[PET-OMat-S+D3(BJ) (machine-learned potential)] Al4TeSe2S [P3m1]: E_form = -0.58 eV/atom